[GGA-PBEsol] tetragonal Al1 Ta1 [P4/mmm], uniaxially strained by +2% along [001] (remark: doubtful): density of states within about 0.2 eV of the Fermi energy = 0.341 states/eV per atom
[GGA-PBEsol] Zr5Ge3 [P63/mcm], +3% uniaxial strain along [0001]: cell volume per atom = 19.7 Å³/atom